First-principles data

Ag2MnSnS4 (I-4, #82) | DFT (LDA) | largest local magnetic moment (spin contribution) 3.928 μ_B
HfZrTiS3Se3 (Cm, #8) | rev-vdW-DF2 | lowest photon energy hν with α ≥ 10 μm⁻¹ 1.099 eV | reflectance at 589 nm 41.41 % | index of refraction at 589 nm 2.463 | absorption index k at 589 nm 2.196 | index of refraction at 193 nm 1.719 | absorption index k at 193 nm 1.784
ScNiBi2 (P4/nmm, #129), pressurized to 1 GPa | DFT (r2SCAN) | length of lattice vector a 4.441 angstrom | unit cell dimension c 8.933 angstrom | theoretical density 9.831 g cm⁻³ | mean NN distance 2.838 angstrom | minimum first-shell distance around Ni 2.623 angstrom | maximum first-shell Ni–neighbour separation r_max 3.141 angstrom
Fe5CoMn6 (Immm, #71) | PET-OMat-S (machine-learned potential) | bulk modulus 144 GPa
WFe2Ni (P4/mmm, #123), biaxially strained by +1.6% in the (001) plane, cell otherwise fixed | DFT (LDA) (remark: doubtful) | elastic strain energy 12.04 meV per atom | ⟨σ_∥⟩ (tension positive) 10.36 GPa
ErB2C (Pmma, #51) | DFT-PBEsol | E_f -0.47 eV atom⁻¹
SrPd5Ge2 (Immm), at 12 GPa | DFT-PBEsol | volume per atom 16.1 Å^3/atom
Sn2S3Se (P3m1, #156), biaxially strained by +3% in the (0001) plane, cell otherwise fixed | r2SCAN+D3(BJ) | theoretical minimum direct band gap 1.510 eV